Calculated properties

gas-phase dissociation Zr(OMe) → Zr + OCH3
functional: CCSD(T)//ωB97X-D3(BJ)
remark: not checked against measurements; an atom's spin-orbit lowering may be too small
bond dissociation energy at 0 K: 4.94 eV

bare a-InGaZnO4, O atom (bonded to 2 H, and to Zn of the surface; donating an H bond to O) of intact adsorbed H2O, at a coverage of 0.86/nm²
functional: r²SCAN ΔSCF on r²SCAN+rVV10 geometries
remark: not checked against measurements; one small patch, and a learned potential made the glass; at best metastable, as a reacted form is lower
core-level O 1s binding-energy shift (relative to O bonded to 2 H in gaseous H2O): -0.30 eV
initial-state part of the O 1s shift (relative to O bonded to 2 H in gaseous H2O): 2.14 eV
final-state (screening) part of the O 1s shift (relative to O bonded to 2 H in gaseous H2O): -2.44 eV

tetragonal (P42/nmc) HfO2 with uncompensated vacancies on 6.25% of the O sites, stress-free, Hf32O60 cell
functional: r²SCAN+rVV10
remark: this method missed its lab check; the tetragonal cell is distorted, and is tetragonal only on average
mean static permittivity (at fixed strain): 41.2
lowest principal static permittivity (at fixed strain): 19.2
middle principal static permittivity (at fixed strain): 43.3
highest principal static permittivity (at fixed strain): 61.1

bare (100)-oriented TiN surface, ordered monolayer of the carboxylic acid C7H6O2 (R-COOH → RCOO* + ½ H2, R = phenyl), 4.48 molecules/nm², 2 per cell
functional: optB88-vdW on rev-vdW-DF2 geometries
remark: not checked against measurements; noisy by about 0.05 eV
work function of the uncoated surface: 3.19 eV

pristine monoclinic HfO2(-111), one impact of a neutral 35 eV Ar atom, incident along the normal, aimed at a point 0.1 Å from the middle of the widest gap between the top atoms, on a line that passes 0.30 Å from O 2.0 Å below the top and 1.78 Å from Hf 1.5 Å below the top, slab at 0 K, at the moment of the greatest force on the projectile
functional: PBEsol on r²SCAN geometries
remark: not checked against measurements; one trajectory, not a mean
potential energy (relative to the slab at rest and the projectile far away): 16.31 eV

amorphous phase of In-Ga-Zn-O with 10:1:1 cation stoichiometry, In atom (bonded to 5 O; to 6 O without the defect; 1.91 Å from the defect) at an O vacancy holding one H (charge -1; as H on metal; the missing O was bonded to 4 In; nearest metals In at 1.7 Å, In at 1.9 Å, In at 2.2 Å, In at 3.1 Å and In at 3.7 Å)
functional: HSE06 on r²SCAN geometries
remark: such values missed their lab check, which had only other elements; a learned potential made the glass; it may ionize in a larger cell; metals trap two of the electrons, and in HSE06 such forms are almost never as stable as charge +1
quadrupole coupling C_Q of ¹¹⁵In: -259 MHz

substitutional Cl at a top-layer Si site of the Si-terminated C54-TiSi2(111) surface, axis convention a < b < c, Cl relaxes away from the substitutional site
functional: r²SCAN+rVV10 on rescaled rev-vdW-DF2 geometries
remark: the same calculation in rev-vdW-DF2 missed its lab check on pure metals; the clean surface is partly reconstructed
substitution energy (Cl taken from gaseous HCl minus ½ H2, Si returned to solid Si): -1.14 eV
segregation energy (from the like site 4.4 Å deep, negative if this site is favored): -3.31 eV

Pd2BaP4 (I4/mmm), r²SCAN geometry
functional: LAK + Boltzmann transport with a constant mean free path
remark: the same calculation in r2SCAN missed its lab check
apparent carrier density from the size of the mean Hall coefficient at 295 K: 0.353 ×10²² cm⁻³
Hall mobility at 295 K per nm of mean free path: 5.25 cm²/(V s)

gaseous SiF3(NH2), name: aminotrifluorosilane
functional: ωB97X-D3(BJ)
Si-F distance (center to ligand): 1.580 Å
Si-N distance: 1.677 Å
smallest F-Si-F angle: 106 degrees
largest F-Si-F angle: 110 degrees
smallest F-Si-N angle: 110 degrees
largest F-Si-N angle: 116 degrees

decomposition of surface-bound MoO2I2 to surface-bound MoO2I and I on Mo(110) with 8.9 coadsorbed C atoms per nm², in-plane cell area 1.12 nm²
functional: RPBE//rev-vdW-DF2
remark: this method puts whole depositions too far uphill; the surface itself rearranges; the layer rearranges into a higher form than its reference, and a lower one may exist; it may split as it lands; the layer has a lower arrangement that the search missed; may include a further rebuilding of the surface; the products may have a lower form, or attract
reaction energy (each species adsorbed separately): 0.04 eV

aqueous-phase scission of the silicon–oxygen bond in Si(OH)2F-OSi(OH)3 (a molecular model for SiO2) by the HF2⁻ ion, 3 additional explicit H₂O, etchant at 1 mol L⁻¹, associative reaction path
functional: LC-ωPBE-D3(BJ)/SMD//B3LYP-D4
remark: this method missed its lab check; in ωB97M-V/SMD it lies below a neighboring minimum, so is no barrier from that side
Gibbs energy of the second transition state relative to the separated reactants (H transfer, 25 °C): 23.5 kJ/mol

isolated Ru adatom on an (10-11)-oriented hcp Ru surface, bulk-terminated, minimum-surface-energy termination
functional: r2SCAN
remark: this method missed its lab check; uses lower magnetic states in which it wasn't relaxed
migration barrier (along [010]): 1.02 eV
activation energy of diffusion, formation plus migration (along [010]): 1.78 eV
migration barrier (across [010]): 1.02 eV
activation energy of diffusion, formation plus migration (across [010]): 1.78 eV

Ir (Fm-3m), substrate-free layer, 1.11 nm thick, parallel to the (111) plane, slab of 5 atomic layers, ordered N adlayer (7.8 atoms/nm²) on the top surface, 300 K, transport along [10-1]
functional: r2SCAN
remark: not checked against measurements; the adsorbed layer is unstable against desorbing as molecules
ballistic conductance per width (Fermi level shifted by -0.2 eV): 20.1 G₀/nm
ballistic conductance per width (Fermi level shifted by -0.1 eV): 20.6 G₀/nm
ballistic conductance per width (Fermi level shifted by +0.1 eV): 19.7 G₀/nm
ballistic conductance per width (Fermi level shifted by +0.2 eV): 20.2 G₀/nm

AlMe2Cl adsorbed on amorphous Si3N4 with 4.3 F and 4.3 NH per nm², intact molecule, surface coverage 0.86 nm^-2
functional: RPBE-D3//r²SCAN+rVV10
remark: not checked against measurements; one small patch, and a learned potential made the glass; counts from the monomer, though the vapour can be largely dimers; the surface is metastable, as it has a lower form
adsorption energy (negative if bound): -1.15 eV

L12 ScAl3 (Pm-3m), S at the Al position (S_{Al})
functional: r2SCAN
remark: not checked against measurements
relaxation volume: 2.1 Å³
slope of the formation energy with tensile biaxial strain in the (001) plane (minimum over orientations): -66 meV/%
slope of the formation energy with tensile biaxial strain in the (001) plane (maximum over orientations): 75 meV/%
slope of the formation energy with tensile strain under uniaxial stress along [100] (minimum over orientations): -86 meV/%
slope of the formation energy with tensile strain under uniaxial stress along [100] (maximum over orientations): 31 meV/%

SiGe (F-43m) with Tl on 6.25% of the Ge sites (1.5×10²¹ cm⁻³), ordered alloy, periodic array of neutral dopants, at the undoped r2SCAN lattice, no spin-orbit coupling
functional: TASK on r²SCAN geometries
remark: the same calculation in HSE06 missed its lab check
optical effective mass (undoped host with as many holes in rigid bands): 0.321 m_e
unscreened plasma energy (undoped host with as many holes in rigid bands): 2.51 eV

C (Fd-3m), Al on C's site next to As on C's site, in its lowest form at each charge
functional: HSE06
remark: the pair may not be bound
lowest principal value of the elastic dipole (positive if it expands the crystal) (charge 0): 46.7 eV
middle principal value of the elastic dipole (positive if it expands the crystal) (charge 0): 64.7 eV
highest principal value of the elastic dipole (positive if it expands the crystal) (charge 0): 64.7 eV

porous organosilicate glass (SiCOH) with two methyl groups to three Si (modelled as Si27C18O45H54), reaction Si-O + HBr → Si-Br + H-O of one molecule with one Si-O bond, at one 1.64 Å bond picked for a low transition state, with the attacked Si bonded to 3 O and 1 C, and the leaving O to 2 Si at an angle of 133° to the bond
functional: rev-vdW-DF2 on r²SCAN+rVV10 geometries
remark: barely checked against measurements; the glass is a bond-switching model; probably about 0.2 eV too low, to judge by coupled cluster on molecules
transition-state energy (relative to the free gas and the empty glass): 0.79 eV
activation barrier (from the molecule's lowest state beside the bond): 1.18 eV

alpha-quartz SiO2, O vacancy neighboring Hf at the Si position (V_{O}–Hf_{Si}), net spin moment: 0 μB for charge +2, 1 μB for charge +1, metastable defect configuration for charge +2
functional: HISS
remark: one charge is never the lowest (negative U); one vibration describes it poorly; such values missed their lab check
Huang Rhys factor (charge +2, from the geometry of charge +1): 88
effective phonon energy (charge +2, along the +2/+1 configuration coordinate): 43 meV
Huang Rhys factor (charge +1, from the geometry of charge +2): 68
effective phonon energy (charge +1, along the +2/+1 configuration coordinate): 25 meV
emission width at 0 K (electron capture at charge +2): 0.49 eV

gaseous BCl(NMe2)2, name: chlorobis(dimethylamino)borane
functional: ωB97M-V without VV10//ωB97X-D3(BJ)
remark: not checked against measurements
mean static electronic polarizability: 14.6 Å³

Ta2N (P-3m1), randomly placed W atoms on Ta sites, 12.1 per 100 lattice sites, or 18% of the Ta sites, atoms at rest, averaged over directions
functional: r²SCAN + Kubo-Greenwood on PBEsol geometries
remark: not checked against measurements; a cell changed shape, which a film might not allow
residual resistivity: 32.5 μΩ cm
residual resistivity per defect concentration: 2.7 μΩ cm per % of sites

an O vacancy with added 2 F near the interface of amorphous HfO2 on amorphous InGaZn4O7, 6.7 Å into the amorphous InGaZn4O7 from interface 1
functional: HSE06
remark: one site in one model; a lower structure may be missing; a nearby site is lower; a lower state of another sort isn't counted; not checked against measurements
passivation reaction energy (negative if exothermic) exchanging atoms with F2 molecules (Fermi level at mid-gap of amorphous InGaZn4O7): -3.91 eV
passivation reaction energy (negative if exothermic) from 2 HF, releasing H2 (Fermi level at mid-gap of amorphous InGaZn4O7): 1.90 eV

NH2/H-terminated Si(100)-(2×1) (one of each per dimer, all NH2 on one side of the row), etch step (*Si)2(*SiH)Si(NH2) + HF(g) → (*Si)2(*SiH)SiF + NH3(g) (HF replacing NH2), simulation cell of 1.18 nm²
functional: RPBE//r²SCAN+rVV10
remark: not checked against measurements
adsorption energy before reaction (negative if bound): -0.48 eV
reaction energy (from the separated reactants to the separated products): -0.91 eV
reaction energy (from the separated reactants to the adsorbed products, before desorption): -0.93 eV
desorption energy of the gaseous product: 0.02 eV

the gas-phase ion-pair formation e⁻ + Se(OEt)2 → Se(OEt)⁻ + OEt⁺ (rearranged) + e⁻
functional: ωB97M-V//ωB97X-D3(BJ)
remark: not checked against measurements
thermochemical threshold energy at 0 K: 6.80 eV

an isolated pair of neutral S and Sb atoms, lowest electronic state found, spin-unrestricted
functional: scalar-relativistic r²SCAN
expectation value of S² (1.2 Å apart): 0.76
expectation value of S² (1.3 Å apart): 0.76
expectation value of S² (1.4 Å apart): 0.76
expectation value of S² (1.5 Å apart): 0.76
expectation value of S² (1.6 Å apart): 0.76
expectation value of S² (1.8 Å apart): 0.76

cubic TaN(100) + 2.6 O/nm² (adsorbed on the bare surface), surface area of 0.77 nm² per cell
functional: r²SCAN+rVV10
remark: a rebuilt layer, which a real surface needn't reach; from a provisional projection; r2SCAN+rVV10's magnetism here may be an artefact; the starting surface has a lower form
mean ICOHP of the intact back bonds to N before the modification (surface Ta bonded to 1 O of the added atoms): -3.91 eV
mean ICOHP of the intact back bonds to N after the modification (surface Ta bonded to 1 O of the added atoms): -3.71 eV

HCl adsorbed on bare InAs(110), coverage 0.64 per nm², intact
functional: r²SCAN+rVV10
remark: this method missed its lab check
adsorption energy (negative if bound): -0.57 eV

gas-phase formation of InHCl2 and SiHCl3 from InCl3 and SiH2Cl2 via ligand exchange
functional: ωB97M-V//ωB97X-D3(BJ)
remark: not checked against measurements
activation enthalpy at 298 K (from separated reactants, singlet path): 69.1 kJ/mol

uncovered MgO (100) crystal face, etch step CH2F2(g) → CH2F (on 1 Mg and 1 O) + F (on 1 Mg) (CH2F2 breaking its C-F bond), simulation cell of 1.41 nm²
functional: transition-state theory on RPBE//r²SCAN+rVV10
remark: not checked against measurements
log10 of the rate of crossing the barrier in s⁻¹ (from the gas at 1 Torr, per free site, 25 °C): -39.5
log10 of the rate of crossing the barrier in s⁻¹ (from the gas at 1 Torr, per free site, 250 °C): -21.8
log10 of the rate of crossing the barrier in s⁻¹ (from the gas at 1 Torr, per free site, 600 °C): -12.1

monoclinic (P21/c) ZrO2 with Ga on 6.25% of the cation sites and Nb on 6.25% of the cation sites, stress-free, one quasi-random Zr28Ga2Nb2O64 cell
functional: HSE06
remark: not checked against measurements
shortest edge of the pseudocubic cell: 5.123 Å
middle edge of the pseudocubic cell: 5.151 Å
longest edge of the pseudocubic cell: 5.328 Å

an isolated pair of neutral Sb and Xe atoms, lowest electronic state found, relative to the separate atoms
functional: scalar-relativistic Hartree-Fock
remark: not checked against measurements
interaction energy (1.4 Å apart): 75.66 eV
interaction energy (1.5 Å apart): 54.43 eV
interaction energy (1.6 Å apart): 39.34 eV
interaction energy (1.8 Å apart): 20.76 eV
interaction energy (2 Å apart): 11.26 eV
interaction energy (2.2 Å apart): 6.487 eV

PtSi (Pnma), Co at the Si position (Co_{Si})
functional: PBEsol
remark: the crystal distorts easily, so it may depend on the cell
relaxation volume (192-site supercell): -3.6 Å³
distance from the defect atom to the nearest Si atom: 2.40 Å
displacement of the Co defect atom from the center of its site: 0.18 Å
Bader charge of the Co defect atom: 0.17 e
local magnetic moment of the Co defect atom along the cell's: 1.23 μB